{"formula": "Ag1 Rb1 S1 Te2 Zr1(11-1) surface", "sg": "No. 11", "xc": "r²SCAN", "surface formation energy [J/m^2]": 0.32}
{"formula": "O8 Te1 Zr3(010) surface", "sg": "No. 29", "xc": "r²SCAN", "surface formation energy [J/m^2]": 0.10}
{"formula": "Au1 O2 Sc1(20-21) surface", "sg": "No. 194", "xc": "r²SCAN", "remark": "may be polar", "surface formation energy [J/m^2]": 1.09}
{"formula": "Au2 Ir1 Na3 Sn3(10-10) surface", "sg": "No. 189", "xc": "r²SCAN", "surface formation energy [J/m^2]": 0.60}
{"formula": "ZnHfN2", "sg": "P3m1", "case": "(01-13) surface", "xc": "r²SCAN", "remark": "may be polar", "surface formation energy [J/m^2]": 1.79}
{"formula": "Cs2TaVN4", "sg": "F-43m", "case": "(100) surface", "xc": "r²SCAN", "surface formation energy [J/m^2]": 1.53}
{"formula": "Ag1 Cu4 O8 Zn1(310) surface", "sg": "No. 8", "xc": "r²SCAN", "surface formation energy [J/m^2]": 0.93}
{"formula": "Dy2O2S", "sg": "P63/mmc", "case": "(10-10) surface, another cut", "xc": "r²SCAN", "remark": "may be polar", "surface formation energy [J/m^2]": 2.00}